LAK on r2SCAN geometries gives an In atom (with a share of the trapped electrons; neighbours O at 2.11, 2.11, 2.21, 2.45 and 2.50 Å; nearest metal Ga at 3.05 Å; 3.49 Å from the defect) at interstitial H (charge -1; as a hydroxyl; nearest metals Ga at 2.5 Å, In at 2.7 Å, In at 2.9 Å, In at 2.9 Å and In at 3.0 Å) in amorphous InGaZnO_x (In/Ga/Zn molar ratio 3/2/1) (remark: such values missed their lab check, which had only other elements; a learned potential made the glass; it may ionize in a larger cell; metals trap two of the electrons, and in HSE06 such forms are almost never as stable as charge +1; includes a lasting rearrangement of the glass) a ¹¹⁵In quadrupolar coupling constant C_Q of -204 MHz and an EFG asymmetry parameter η of 0.63.
r2SCAN+rVV10 gives one Kr atom in a-Al2SiO5 (at one cell's bottleneck, in a ring of 4 Al, 2 Si and 6 O atoms, centred 1.93 Å from the nearest atom of the undisturbed glass, closest contact Kr to O 2.62 Å) (remark: not checked against measurements; a learned potential made the glass; bonds of the glass change; one of the path's saddles is unconfirmed, so the barrier may be too low) an Ea for permeation (highest transition state on the easiest route through the glass vs. the free gas) of 3.16 eV, a percolation barrier for diffusion through the glass, measured from the deepest site of 2.64 eV and a ZPE-corrected minus uncorrected permeation barrier of 0.02 eV.
DD-r2SCAN gives C on O's site in monoclinic ZrO2 [P21/c] (on the O site with 4 Zr neighbours at a mean 2.21 Å, net spin 1 μB at charge -1 and 0 μB at charge -2) (remark: one charge is never the lowest (negative U)) a (−2/−1) charge transition level above the VBM of 3.25 eV and a (−2/−1) charge transition level below the CBM of 2.76 eV.
HSE06 on r2SCAN geometries gives an O atom (bonded to 2 Ga and 2 Zn; to 2 Ga and 1 Zn without the defect; 3.38 Å from the defect) at an O vacancy (charge +2; the missing O was bonded to 1 Ga and 2 Zn; nearest metals Zn at 1.9 Å, Ga at 2.4 Å, Zn at 2.4 Å, Ga at 2.7 Å and Zn at 2.8 Å) in amorphous oxide of Ga and Zn in the atomic ratio 1:1 (remark: such values missed their lab check; a learned potential made the glass) a ¹⁷O quadrupole coupling constant (C_Q) of -1.42 MHz.
r2SCAN meta-GGA gives an O atom (bonded to 1 In and 2 Ga; 2.04 Å from the defect) at an O vacancy (charge +2; the missing O was bonded to 2 In and 1 Ga; nearest metals In at 2.1 Å, In at 2.7 Å, Ga at 3.0 Å, Ga at 3.0 Å and Ga at 3.2 Å) in amorphous oxide of In and Ga in the atomic ratio 1:1 (remark: not checked against measurements; a learned potential made the glass; includes a lasting rearrangement of the glass; without the cell's charged background, about 0.2 eV higher per unit of positive charge; with the core hole its sign may differ) an O 1s binding energy shift in the initial-state approximation, relative to the O mean in the pristine film of -0.28 eV and an initial-state ΔBE(O 1s) vs. the same atom without the defect of -0.08 eV.
harmonic transition-state theory on optB88-vdW//rev-vdW-DF2 gives the reaction MoHCp(CO)3* → MoCp(CO)3* + H* on Mo(110) precovered with 9.1 NH per nm² (slab area 1.75 × 10⁻¹⁴ cm² per cell) (remark: the same calculation in rev-vdW-DF2 missed its lab check on clean surfaces' barriers; an adsorbed state may be short-lived; it may split as it lands; the layer has a lower arrangement that the search missed; no saddle was found on the path; may be too fast, as any rise to the separated fragments isn't counted) a log10 of the forward rate constant in s⁻¹ at 200 °C of 10.5, a log10 of the forward rate constant in s⁻¹ at 300 °C of 11.1 and a log10 of the forward rate constant in s⁻¹ at 400 °C of 11.5.
DD-PBE0 on HSE06 geometries gives an iridium dopant on an aluminum site in alpha-aluminium oxide (charge -3, spin 1/2, about C1 symmetry, nucleus: Ir with 3 O at 1.98 to 2.25 Å, part of the defect and with the most spin) (remark: this charge is never the stable one) a local spin population from Voronoi analysis of 0.705 electrons.
PBE0-D3(BJ) on r2SCAN+rVV10 geometries predicts that the reaction In-O + H2 → In-H + H-O of one molecule with one In-O bond in amorphous In2O3 (at one 2.23 Å bond picked as typical, with the attacked In bonded to 6 O, and the leaving O to 4 In at angles of 101°, 103° and 114° to the bond) (remark: a learned potential made the glass; reducing the cations instead may be far more favourable) has a calculated zone-centre energy gap of the cell at the reaction's saddle point of 2.90 eV and a calculated supercell band gap at Γ in the product state of 2.65 eV.
LAK on r2SCAN geometries gives an O atom (bonded to 1 In and 3 Ga; 3.21 Å from the defect) at interstitial H (charge -1; as a hydroxyl; nearest metals Ga at 2.5 Å, Ga at 2.5 Å, Ga at 2.8 Å, In at 2.8 Å and In at 3.0 Å) in amorphous InGaZnO_x (In/Ga/Zn molar ratio 1/2/1) (remark: such values missed their lab check; a learned potential made the glass; it may ionize in a larger cell; metals trap two of the electrons, and in HSE06 such forms are almost never as stable as charge +1; includes a lasting rearrangement of the glass) a ¹⁷O quadrupole coupling constant (C_Q) of 2.85 MHz.
ωB97X-D3(BJ) gives the gas-phase abstraction Rh(Me-amd)(CO)2 + F → Rh(CH3NC(CH2)NCH3)(CO)2 + HF (Me-amd: N,N'-dimethylacetamidinate) a net atomic charge of Rh in the first product by Hirshfeld partitioning of 0.22 e, a new F–H bond length in the second product of 0.93 Å, a Mayer bond order of the new F-H bond in the second product of 0.97 and a partial atomic charge of fluorine in the second product (Hirshfeld method) of -0.22 e.
TASK on r2SCAN geometries predicts that Cu-substituted CdTe (F-43m, 3.12% Cu occupancy on the Cd site, 4.5×10²⁰ cm⁻³) (non-SOC calculation, ordered array of charge-neutral dopants, undoped r2SCAN+rVV10 cell parameters) (remark: not checked against measurements) has a doping-induced valence band edge shift (aligned at the host cores) of 0.147 eV, a valence-band-edge spectral weight after doping of 78 %, a Cu share of the VB edge of 16 %, a minority-minus-majority spin splitting of the valence band maximum (VBM) of 0.060 eV, an energy shift of the bottom of the conduction band on doping, with the cores of the host atoms lined up of 0.021 eV and an unfolded spectral weight of the conduction band minimum of 100 %.
DD-RSH-CAM gives a copper dopant on a germanium site in zinc-blende Ge0.5Si0.5 [F-43m, cubic] a Cu–Si nearest-neighbour bond length for charge +1 of 2.31 Å, a magnitude of the Cu displacement from its lattice site for defect charge +1 of 0.12 Å, a Cu–Si nearest-neighbour bond length for charge 0 of 2.28 Å and a magnitude of the Cu displacement from its lattice site for defect charge 0 of 0.07 Å.
HSE06 hybrid DFT gives N on O's site next to Si on Al's site in rhombohedral LaAlO3 [R-3c] (in its lowest form at each charge) (remark: rough, as the host's stress is far from linear; not checked against measurements) a pressure coefficient of the energy separation from the VBM up to the (+1/0) level of -3 meV/GPa and a shift per unit pressure of the (+1/0) trap depth measured from the conduction band edge, EC − ET of -6 meV/GPa.
transition-state theory on ωB97M-V//r2SCAN+rVV10 gives the reaction O-H* + O-Ni(iPr-amd)* → (O)2Ni* + HiPr-amd (later ligand exchange; following O-H* + Ni(iPr-amd)2 → O-Ni(iPr-amd)* + HiPr-amd; the grafted Ni is bonded to one O of the surface; iPr-amd = N,N'-diisopropylacetamidinato) on amorphous SiO2 surface bearing 4.1 OH groups per nm² (slab model with a 1.45 nm² lateral cell) (remark: r2SCAN+rVV10 missed its lab check on barriers; may be largely strain; one patch of a glass that a learned potential made; the products lie above the transition state) a log₁₀ of the first-order rate constant for barrier crossing at 100 °C, in s⁻¹ of 11.2, a log₁₀ of the first-order rate constant for barrier crossing at 200 °C, in s⁻¹ of 11.5, a log₁₀ of the first-order rate constant for barrier crossing at 300 °C, in s⁻¹ of 11.7 and a log₁₀ of the first-order rate constant for barrier crossing at 400 °C, in s⁻¹ of 11.8.
HSE06 on r2SCAN geometries predicts that an extra Ti atom in amorphous SiO2 (charge +2, Fermi level at mid-gap, mean over cells' lowest sites) (remark: not checked against measurements; a learned potential made the glass) has a solution energy relative to an isolated Ti atom of -3.57 eV.
HSE06 hybrid DFT gives a calcium dopant on a hafnium site adjacent to a tantalum dopant on a hafnium site in monoclinic hafnium dioxide (lowest formation energy configuration for each q) (remark: the pair may not be bound; the supercell may bias an open shell's anisotropy; not checked against measurements) a change in charged-state formation energy at EF = VBM, q = -3, hydrostatic ΔV/V = +1.5% of -188 meV, a change in defect formation energy at -2% biaxial strain in the (001) plane for charge state -3, with the Fermi level at the VBM of 546 meV, a change in defect formation energy at +2% biaxial strain in the (001) plane for charge state -3, with the Fermi level at the VBM of -487 meV, a strain-induced shift in formation energy for charge state q = -3 with EF at the valence band maximum, uniaxial stress along [100], ε = -1% of 176 meV and a strain-induced shift in formation energy for charge state q = -3 with EF at the valence band maximum, uniaxial stress along [100], ε = +1% of -176 meV.